Computed values

Within PET-MAD-S 1.6 (machine-learned potential), the (101) surface of Ag2CdI4 (I-42m) (17.0 Å film) is found to have a surface energy per unit area of 0.1 J m-2. The (110) surface of La8PtAu2 (C2/m) (5.0 Å film) was studied in PET-MAD-S 1.6 (machine-learned potential), where its surface energy per unit area equals 0.7 J m-2.